CrWN2 (Pmm2, No. 25) by DFT-PBE (remark: doubtful) -> D(E) averaged from about 0.4 eV below to about 0.4 eV above E_F 0.665 states/eV per atom
rock-salt zirconium mononitride(001) slab (Fm-3m, No. 225), 4.6 Å film by DFT-PBE -> surface energy σ 1.41 J m-2
CaHfIrZn (F-43m, No. 216), neutral Ir on the Zn site, 32-atom cell, from the pure elements by DFT-PBE (remark: doubtful: it includes the strain energy of another functional's geometry) -> defect formation energy -1.26 eV
YSc2AlN4 (P2/m) by DFT-r2SCAN -> unit cell dimension a 5.542 angstrom, b 3.198 angstrom, c 5.574 angstrom
rutile germania(100) slab (P4_2/mnm, No. 136), 11.1 Å film by DFT-PBE -> ionization potential (IP) 8.15 eV
α-hafnium nitride bromide by HSE06@PBE -> computed energy band gap 3.33 eV
ScCu2InO4 (P-3m1), (11-20) surface, 8.1 Å film by DFT-HSE06 -> computed lowest direct bandgap 1.761 eV
WMoC(100) slab (I-4m2, No. 119), 6.5 Å film by DFT-r2SCAN -> workfunction 4.38 eV
manganese antimonide(11-20) slab (P6_3/mmc, No. 194), 6.0 Å film by DFT-PBEsol -> surface energy σ 1.23 J m-2
HgGeSe2 (Pmn21) by PW91 (remark: doubtful: it includes the strain energy of another functional's geometry) -> ΔH_f -0.11 eV per atom
TiClF(11-20) slab (P6_3/mmc, No. 194), 4.0 Å film by DFT (LDA) -> average nearest-neighbor distance 2.081 angstrom, vertical distance between the film's topmost and bottommost nuclei 3.199 angstrom, minimum distance between any two atoms 1.937 angstrom
SnPbSi4Ge6 (Cm, No. 8) by DFT-PBEsol -> highest phonon frequency at q = 0 for the cell used in the calculation 393.3 cm-1, formation energy referenced to the Imm2 phases of SnSi2Ge3 and PbSi2Ge3 1.247 meV per atom
AsP (Cmc21) by rSCAN (remark: doubtful: it includes the strain energy of another functional's geometry) -> ΔH_f 0.08 eV per atom
Sr4HfZrTi2O12 (I4/mmm, No. 139) by vdW-DF-C09 (remark: doubtful: it includes the strain energy of another functional's geometry) -> formation energy referenced to the P4/mmm phases of Sr2HfTiO6 and Sr2ZrTiO6 0.072 meV per atom
Zn2STe(11-20) slab (P3m1, No. 156), 4.0 Å film by DFT-PBEsol -> average nearest-neighbor distance 2.324 angstrom, vertical distance between the film's topmost and bottommost nuclei 2.857 angstrom, minimum distance between any two atoms 2.244 angstrom
In3Sn(010) slab (Cm, No. 8), 11.0 Å film by DFT-PBE -> computed energy band gap 0.00 eV [expt.: bulk In3Sn (I4/mmm): band gap = 0 eV (a metal, no gap)]